First-principles data

YbTcRhSi2 (space group #119) by DFT (r2SCAN) → ρ × λ (worst axis) 43.0 ×10⁻¹⁶ Ω m²
FeNi5Pt2 (space group #55) by DFT (r2SCAN) → ρ × λ (worst axis) 11.0 ×10⁻¹⁶ Ω m², degree of spin polarization of the current 70 %
Ca2Sn3 (space group Cmce) by DFT (r2SCAN) → ρ × λ (worst axis) 50.8 ×10⁻¹⁶ Ω m²
YMg5Rh (space group #63) by DFT (r2SCAN) → ρ × λ (worst axis) 28.4 ×10⁻¹⁶ Ω m²
Sc4HfIr5 (space group #123) by DFT (r2SCAN) → ρ × λ (worst axis) 32.5 ×10⁻¹⁶ Ω m²
Pd2In (space group #12) by DFT (r2SCAN) → ρ × λ (worst axis) 23.7 ×10⁻¹⁶ Ω m²
Zr2PdCu (space group #38) by DFT (r2SCAN) → ρ × λ (worst axis) 24.5 ×10⁻¹⁶ Ω m²
NiPt5 (space group P4/mmm) by DFT (r2SCAN) → ρ × λ (worst axis) 7.20 ×10⁻¹⁶ Ω m², degree of spin polarization of the current 3 %